Computed values

compound; symmetry; functional; E_form [eV/atom]
NaAm5Se8; I-4; r2SCAN+rVV10; -1.80
C34H44; P-1; r2SCAN+rVV10; -0.10
LaCrIrO6; P-31c; r2SCAN+U; -2.16
LaZnGa4; P6/mmm; DFT-r2SCAN; -0.40
Ag5Sb3; Cmmm; DFT-r2SCAN; 0.14
MgCo5Zn7; Imm2; DFT-r2SCAN; -0.04
CoPd5; Cmmm; DFT-r2SCAN; -0.02
C10H10N6; P-1; r2SCAN+rVV10; 0.09
Sc6Co2Sb; Immm; DFT-r2SCAN; -0.39
Nb2RuIr5; Pbam; DFT-r2SCAN; -0.62
NaCaBrCl2; P2_1/m; r2SCAN+rVV10; -2.32
Cs2PtAs; Amm2; r2SCAN+rVV10; -0.53